First-principles data

Formula & System & Method & Remark & BE(Cu 2p3/2) relative to the Fermi edge with single-line experimental calibration [eV] & ΔE$_B$(Cu 2p3/2) relative to the substrate line [eV] \\
\hline
pristine Cu(111) & surface Cu atom (bonded to 9 Cu, and to S of the adsorbate; 0.1 Å above the adsorbate-free surface's top heavy atom; one of 2 alike) beside intact adsorbed Me2S2, coverage 1.14 per nm² & PBEsol ΔSCF on r2SCAN+rVV10 geometries & its lab check passed, but had no case like this; at best metastable, as a reacted form is lower & 932.86 & 0.05 \\